* monoclinic hafnium(IV) oxide, interstitial Rh, μ_tot(q = +4) = 1 μB, μ_tot(q = +3) = 0 μB: DD-r2SCAN (remark: an unsure charge correction; such values missed their lab check) emission width at 0 K (electron capture at charge +4) 0.50 eV
* beta-trisilicon tetranitride in P6₃/m, interstitial O, total magnetization (μB): 1 for q = +1, 0 for q = 0, metastable minimum for q = 0: HISS (remark: such values missed their lab check) emission width at 0 K (electron capture at charge +1) 0.74 eV
* 4H-SiC in P63mc, B on Si's site next to a vacancy of Si, on the hexagonal site of Si and the hexagonal site of Si, net spin 1 μB at charge 0 and 0 μB at charge -1: DD-r2SCAN (remark: the same atoms are lower as another defect; may be a broken-symmetry spin state; the spin is unsure; such values missed their lab check) emission width at 0 K (electron capture at charge 0) 0.49 eV, emission width at 0 K (hole capture at charge -1) 0.36 eV
* diamond cubic elemental silicon in Fd3̄m, pair made of substitutional In and substitutional Au, μ_tot(q = -1) = 1 μB, μ_tot(q = -2) = 0 μB: HISS (remark: such values missed their lab check) emission width at 0 K (hole capture at charge -2) 0.11 eV
* alpha-quartz silicon(IV) oxide in P3₂21, P substitutional on O, μ_tot(q = +1) = 2 μB, μ_tot(q = 0) = 1 μB: HSE (remark: the spin is unsure; such values missed their lab check) emission width at 0 K (electron capture at charge +1) 0.63 eV, emission width at 0 K (hole capture at charge 0) 0.60 eV
* wurtzite gallium mononitride in P6₃mc, pair made of a N-site vacancy and a Cd substitutional on Ga, μ_tot(q = +1) = 1 μB, μ_tot(q = 0) = 0 μB: HISS (remark: one charge is never the lowest (negative U); such values missed their lab check) emission width at 0 K (electron capture at charge +1) 0.41 eV